Computed values

O atom in an interstitial position near the boundary between orthorhombic Hf$_{0.5}$Zr$_{0.5}$O$_{2}$(100) and amorphous SiO$_{2}$, within amorphous SiO$_{2}$, 1.0 Å off interface 2, attached to 1 O in charge state q = +2, to 1 Hf and 1 Si in charge state q = -2; HISS (remark: one site in one model; shallow levels aren't counted; includes a wider rearrangement of the stack; the defect moves or rebonds away from this site; its depth differs with its charge); favored charge state at E$_{F}$ = E$_{V}$ of orthorhombic Hf$_{0.5}$Zr$_{0.5}$O$_{2}$: 2 e; q$_{stable}$ at E$_{F}$ = E$_{CBM}$ of orthorhombic Hf$_{0.5}$Zr$_{0.5}$O$_{2}$: -2 e